We ran DFT-HSE06 on InHf₃N₄ [No. 221] and found that its enthalpy of formation is -1.13 eV/atom.